compound	system	method	result
first intermediate in the aqueous oxidation of the Ge-Si bond of Ge(OSiH3)2(SiH3)-SiH3 (a cluster model of SiGe under its native oxide) by peracetic acid	3 further explicit waters, etchant at 1 mol/L, multistep oxidation; at this point: adduct	B3LYP-D4/C-PCM	Ge-Si bond distance (bond to the leaving group) 2.401 angstrom
second transition state in the aqueous oxidation of the Ge-Si bond of Ge(GeH3)2(OH)-SiH3 (a cluster model of SiGe) by H2O2	3 further explicit waters, etchant at 1 mol/L, multistep oxidation; at this point: Ge-O forms, Ge-Si breaks, O-O breaks and 2 H transfers	B3LYP-D4/C-PCM	Ge-Si bond distance (bond to the leaving group) 2.786 angstrom; magnitude of the unstable-mode frequency 370 cm-1; r(Ge–O, forming) 2.743 angstrom; angle between the forming bond and the leaving-group bond 36 °
the second transition state in the aqueous oxidation of the Ge-Si bond of GeH(OH)2-SiH3 (a cluster model of SiGe) by HO2⁻	3 further explicit waters, etchant at 1 mol/L, multistep oxidation; at this point: Ge-O forms, Ge-Si breaks and O-O breaks	B3LYP-D4/C-PCM	Ge-Si bond distance (bond to the leaving group) 2.763 angstrom; magnitude of the unstable-mode frequency 402 cm-1; r(Ge–O, forming) 2.590 angstrom; angle between the forming bond and the leaving-group bond 37 °
second transition state in the aqueous oxidation of the Ge-Si bond of Ge(OH)2F-SiH3 (a cluster model of SiGe) by HO2⁻	3 further explicit waters, etchant at 1 mol/L, multistep oxidation; at this point: Si-O forms and Ge-O breaks	B3LYP-D4/C-PCM	Ge-Si bond distance (bond to the leaving group) 2.381 angstrom; magnitude of the unstable-mode frequency 84 cm-1
third transition state in the aqueous oxidation of the Ge-Si bond of Ge(SiH3)(OH)2-SiH3 (a cluster model of SiGe) by H2O2	6 further explicit waters, etchant at 1 mol/L, multistep oxidation; at this point: Ge-O forms, O-O breaks and 2 H transfers	B3LYP-D4/C-PCM	Ge-Si bond distance (bond to the leaving group) 3.058 angstrom; magnitude of the unstable-mode frequency 311 cm-1; r(Ge–O, forming) 2.611 angstrom; angle between the forming bond and the leaving-group bond 34 °
the intermediate in the aqueous oxidation of the Ge-Si bond of GeH3-SiH3 (a cluster model of SiGe) by H2O2	3 further explicit waters, etchant at 1 mol/L, multistep oxidation; at this point: with the bond whole	B3LYP-D4/C-PCM	Ge-Si bond distance (bond to the leaving group) 2.409 angstrom
the first transition state in the aqueous cleavage of the Ge-Si bond of GeH2(SiH3)-SiH3 (a cluster model of SiGe) by F⁻	3 further explicit waters, etchant at 1 mol/L, direct path with no adduct; at this point: Ge-F forms, Ge-O forms and Ge-Si breaks	B3LYP-D4/C-PCM	Ge-Si bond distance (bond to the leaving group) 3.986 angstrom; magnitude of the unstable-mode frequency 66 cm-1
third transition state in the aqueous oxidation of the Ge-Si bond of GeH(SiH3)F-SiH3 (a cluster model of SiGe) by HO2⁻	3 further explicit waters, etchant at 1 mol/L, multistep oxidation; at this point: Ge-O forms, Ge-Si breaks, O-O breaks and H transfer	B3LYP-D4/C-PCM	Ge-Si bond distance (bond to the leaving group) 2.787 angstrom; magnitude of the unstable-mode frequency 322 cm-1; r(Ge–O, forming) 2.599 angstrom; angle between the forming bond and the leaving-group bond 37 °
first TS on the Ge–Si cleavage pathway for F⁻ attack on the SiGe model cluster GeH(OH)2-SiH3 in aqueous solution	3 further explicit waters, etchant at 1 mol/L, associative path; at this point: Ge-F forms	B3LYP-D4/C-PCM	Ge-Si bond distance (bond to the leaving group) 2.387 angstrom; magnitude of the unstable-mode frequency 51 cm-1; r(Ge–F, forming) 2.584 angstrom; angle between the forming bond and the leaving-group bond 74 °
fourth transition state in the aqueous cleavage of the Ge-Si bond of Ge(OH)2F-SiH3 (a cluster model of SiGe) by HF2⁻	3 further explicit waters, etchant at 1 mol/L, associative path; at this point: 2 H transfers	B3LYP-D4/C-PCM	Ge-Si bond distance (bond to the leaving group) 4.757 angstrom; magnitude of the unstable-mode frequency 588 cm-1
third intermediate in the aqueous cleavage of the Ge-Si bond of Ge(OH)2F-SiH3 (a cluster model of SiGe) by HF2⁻	3 further explicit waters, etchant at 1 mol/L, associative path; at this point: with the bond broken and a new group on the center	B3LYP-D4/C-PCM	Ge-Si bond distance (bond to the leaving group) 6.119 angstrom
second intermediate in the aqueous cleavage of the Ge-Si bond of Ge(SiH3)(OH)2-SiH3 (a cluster model of SiGe) by HF with H3O⁺	3 further explicit waters, etchant at 1 mol/L, its parts already together, associative path; at this point: with the bond broken and a new group on the center	B3LYP-D4/C-PCM	Ge-Si bond distance (bond to the leaving group) 3.859 angstrom; Ge-F bond length (entering group) 1.780 angstrom; angle of the new bond relative to the bond to the leaving group 155 °
the third transition state in the aqueous cleavage of the Ge-Si bond of GeH(SiH3)F-SiH3 (a cluster model of SiGe) by OH⁻	3 further explicit waters, etchant at 1 mol/L, associative path; at this point: H transfer	B3LYP-D4/C-PCM	Ge-Si bond distance (bond to the leaving group) 4.194 angstrom; magnitude of the unstable-mode frequency 1049 cm-1
second intermediate in the aqueous oxidation of the Ge-Si bond of Ge(OSiH3)3-SiH3 (a cluster model of SiGe under its native oxide) by peracetic acid	3 further explicit waters, etchant at 1 mol/L, multistep oxidation; at this point: with the bond broken and nothing in its place	B3LYP-D4/C-PCM	Ge-Si bond distance (bond to the leaving group) 5.214 angstrom
the first transition state in the aqueous oxidation of the Ge-Si bond of GeF3-SiH3 (a cluster model of SiGe) by peracetic acid	3 further explicit waters, etchant at 1 mol/L, multistep oxidation; at this point: Si-O forms, Ge-Si breaks and H transfer	B3LYP-D4/C-PCM	Ge-Si bond distance (bond to the leaving group) 2.409 angstrom; magnitude of the unstable-mode frequency 34 cm-1
third transition state in the aqueous oxidation of the Ge-Si bond of Ge(OSiH3)3-SiH3 (a cluster model of SiGe under its native oxide) by H2O2	3 further explicit waters, etchant at 1 mol/L, multistep oxidation; at this point: Ge-O forms, O-O breaks and H transfer	B3LYP-D4/C-PCM	Ge-Si bond distance (bond to the leaving group) 3.047 angstrom; magnitude of the unstable-mode frequency 386 cm-1; r(Ge–O, forming) 2.445 angstrom; angle between the forming bond and the leaving-group bond 34 °
gaseous Ge(SiMe3)Cl3	-	PBE0-D3(BJ)	distance from the central Ge to the ligand Si atom 2.392 angstrom; distance from the central Ge to the ligand Cl atom 2.156 angstrom; IAO atomic charge at the Ge center 0.73 e; q(Ge) of the central atom from Bader analysis 1.06 e
the second intermediate in the aqueous oxidation of the Ge-Si bond of GeH(SiH3)2-SiH3 (a cluster model of SiGe) by HO2⁻	3 further explicit waters, etchant at 1 mol/L, multistep oxidation; at this point: with the bond broken and nothing in its place	B3LYP-D4/C-PCM	Ge-Si bond distance (bond to the leaving group) 4.248 angstrom
gaseous Ge(SiCl3)Cl3⁻	doublet, anion of: trichloro(trichlorosilyl)germane	ωB97X-D3(BJ)	Ge–Si distance 2.393 angstrom; shortest center-to-ligand Ge-Cl distance 2.212 angstrom; largest Ge–Cl separation between centre and ligand 2.351 angstrom; smallest Cl–Ge–Cl bond angle 102 °; largest chlorine–germanium–chlorine bond angle 154 °; narrowest Cl–Ge–Si angle 94 °
the third transition state in the aqueous cleavage of the Ge-Si bond of Ge(OSiH3)3-SiH3 (a cluster model of SiGe under its native oxide) by OH⁻	3 further explicit waters, etchant at 1 mol/L, associative path; at this point: H transfer	B3LYP-D4/C-PCM	Ge-Si bond distance (bond to the leaving group) 3.963 angstrom; magnitude of the unstable-mode frequency 720 cm-1
second transition state in the aqueous cleavage of the Ge-Si bond of Ge(SiH3)(OH)2-SiH3 (a cluster model of SiGe) by water (helped by F⁻)	3 further explicit waters, etchant at 1 mol/L, associative path; at this point: Ge-Si breaks	B3LYP-D4/C-PCM	Ge-Si bond distance (bond to the leaving group) 3.302 angstrom; magnitude of the unstable-mode frequency 57 cm-1
the second intermediate in the aqueous cleavage of the Ge-Si bond of Ge(OSiH3)(SiH3)2-SiH3 (a cluster model of SiGe under its native oxide) by OH⁻	3 further explicit waters, etchant at 1 mol/L, associative path; at this point: with the bond broken and a new group on the center	B3LYP-D4/C-PCM	Ge-Si bond distance (bond to the leaving group) 4.032 angstrom
first intermediate in the aqueous cleavage of the Ge-Si bond of Ge(OH)2F-SiH3 (a cluster model of SiGe) by F⁻	3 further explicit waters, etchant at 1 mol/L, associative path; at this point: adduct	B3LYP-D4/C-PCM	Ge-Si bond distance (bond to the leaving group) 2.389 angstrom
TS3 structure on the aqueous-phase pathway for Ge–Si scission of GeH(SiH3)(OH)-SiH3 (a molecular model of SiGe) by the OH⁻ anion	3 further explicit waters, etchant at 1 mol/L, associative path; at this point: H transfer	B3LYP-D4/C-PCM	Ge-Si bond distance (bond to the leaving group) 4.149 angstrom; magnitude of the unstable-mode frequency 1167 cm-1
first transition state in the aqueous oxidation of the Ge-Si bond of GeHF2-SiH3 (a cluster model of SiGe) by peracetic acid	3 further explicit waters, etchant at 1 mol/L, multistep oxidation; at this point: Si-O forms and H transfer	B3LYP-D4/C-PCM	Ge-Si bond distance (bond to the leaving group) 2.409 angstrom; magnitude of the unstable-mode frequency 107 cm-1
the first transition state in the aqueous cleavage of the Ge-Si bond of Ge(SiH3)(OH)2-SiH3 (a cluster model of SiGe) by F⁻	no further explicit waters, etchant at 1 mol/L, associative path; at this point: Ge-F forms	B3LYP-D4/C-PCM	Ge-Si bond distance (bond to the leaving group) 2.406 angstrom; magnitude of the unstable-mode frequency 56 cm-1; r(Ge–F, forming) 2.876 angstrom; angle between the forming bond and the leaving-group bond 78 °
intermediate species in Ge–Si bond rupture through attack of OH⁻ on Ge(OH)2F-SiH3 (a molecular model of SiGe) in aqueous medium	3 further explicit waters, etchant at 1 mol/L, associative path; at this point: adduct	B3LYP-D4/C-PCM	Ge-Si bond distance (bond to the leaving group) 2.385 angstrom
third transition state in the aqueous cleavage of the Ge-Si bond of GeH(GeH3)(SiH3)-SiH3 (a cluster model of SiGe) by F⁻	3 further explicit waters, etchant at 1 mol/L, direct path with no adduct; at this point: H transfer	B3LYP-D4/C-PCM	Ge-Si bond distance (bond to the leaving group) 4.228 angstrom; magnitude of the unstable-mode frequency 1059 cm-1
transition state in the aqueous oxidation of the Ge-Si bond of Ge(SiH3)3-SiH3 (a cluster model of SiGe) by H2O2	3 further explicit waters, etchant at 1 mol/L, one-step oxidation; at this point: Ge-O forms, Si-O forms, Ge-Si breaks, O-O breaks and 3 H transfers	B3LYP-D4/C-PCM	Ge-Si bond distance (bond to the leaving group) 2.716 angstrom; magnitude of the unstable-mode frequency 55 cm-1; r(Ge–O, forming) 2.820 angstrom; angle between the forming bond and the leaving-group bond 37 °
third transition state in the aqueous oxidation of the Ge-Si bond of GeH(SiH3)F-SiH3 (a cluster model of SiGe) by H2O2	3 further explicit waters, etchant at 1 mol/L, multistep oxidation; at this point: Ge-O forms, O-O breaks and 2 H transfers	B3LYP-D4/C-PCM	Ge-Si bond distance (bond to the leaving group) 3.124 angstrom; magnitude of the unstable-mode frequency 58 cm-1; r(Ge–O, forming) 2.906 angstrom; angle between the forming bond and the leaving-group bond 33 °
second transition state in the aqueous oxidation of the Ge-Si bond of Ge(OH)2F-SiH3 (a cluster model of SiGe) by H2O2	3 further explicit waters, etchant at 1 mol/L, multistep oxidation; at this point: Ge-Si breaks and H transfer	B3LYP-D4/C-PCM	Ge-Si bond distance (bond to the leaving group) 2.911 angstrom; magnitude of the unstable-mode frequency 400 cm-1
third transition state in the aqueous oxidation of the Ge-Si bond of GeH(GeH3)(SiH3)-SiH3 (a cluster model of SiGe) by HO2⁻	3 further explicit waters, etchant at 1 mol/L, multistep oxidation; at this point: Ge-O forms and O-O breaks	B3LYP-D4/C-PCM	Ge-Si bond distance (bond to the leaving group) 5.212 angstrom; magnitude of the unstable-mode frequency 432 cm-1; r(Ge–O, forming) 2.873 angstrom; angle between the forming bond and the leaving-group bond 15 °